crystal & case & functional & remark & C_Q (e²qQ/h) of ¹⁷O [MHz] & EFG tensor asymmetry \\
\hline
amorphous In-Ga-Zn-O (In:Ga:Zn = 4:1:1) & O atom (bonded to 3 In and 2 Zn; 2.94 Å from the defect) at interstitial H (charge -1; as H on metal; nearest metals Zn at 1.7 Å, In at 1.9 Å, In at 3.1 Å, Zn at 3.2 Å and In at 3.2 Å) & r²SCAN & such values missed their lab check; a learned potential made the glass; usually not the lowest form at this charge & 2.02 & 0.75 \\